First-principles data

Within optB88-vdW//rev-vdW-DF2, CH₃ adsorbed on the (101̄5) face of ruthenium with an existing adlayer of 1.8 EtCp/nm² (1.69 nm² cell) (remark: the same calculation in rev-vdW-DF2 missed its lab check on clean surfaces) is found to have an adsorption energy (negative if bound) of -2.40 eV.